formula; system; method; remark; mean O 1s binding energy shift in the initial-state approximation, relative to the same atoms without the defect [eV]
amorphous InGaZnO₄ with a low mass density of 5.24 g cm⁻³; "10 non-hydroxyl O atoms (those within 4 Å of the defect) at interstitial H (charge -1; as a hydroxyl; nearest metals Zn at 2.5 Å, In at 2.7 Å, In at 2.7 Å, Zn at 3.1 Å and In at 3.3 Å)"; DFT (r2SCAN); "not checked against measurements; a learned potential made the glass; it may ionize in a larger cell; metals trap two of the electrons, and in HSE06 such forms are almost never as stable as charge +1; includes a lasting rearrangement of the glass; without the cell's charged background, about 0.2 eV higher per unit of positive charge"; -0.09